Within hybrid DFT (HSE06), zirconium on the hafnium site in Al4Hf2NbC6 (No. 166) (sublattice concentration 1/8) is found to have a substitution energy of 0.05 eV.

Within PET-MAD-S 1.6 (machine-learned potential), Sb substituting for Ga in Ta2GaC MAX phase (P63/mmc) (1 in 8) is found to have a substitution energy of 0.84 eV.

Selenium on the germanium site in Zr3GeO8 (No. 121) (sublattice concentration 1/4) was studied in hybrid DFT (HSE06), where its substitution energy equals 5.07 eV.

Within r2SCAN+D3(BJ), antimony on the nitrogen site (next to 1 P) in Zn2PN3 (No. 36) (sublattice concentration 1/18) is found to have a substitution energy of 6.09 eV.

Manganese on the copper site in 3R-copper indium oxide (sublattice concentration 1/7) was studied in DFT (PBEsol), where its substitution energy equals 0.00 eV.

Within DFT (PBEsol), zirconium on the yttrium site in Y2Pt9Sb (No. 123) (sublattice concentration 1/4) is found to have a substitution energy of -0.33 eV.

Within DFT (r2SCAN), hafnium on the scandium site in LaLuSc2O6 (No. 44) (sublattice concentration 1/6) (remark: doubtful) is found to have a substitution energy of 2.03 eV.

Within hybrid DFT (HSE06), magnesium on the indium site in D022 Pd3In (sublattice concentration 1/8) is found to have a substitution energy of 0.17 eV.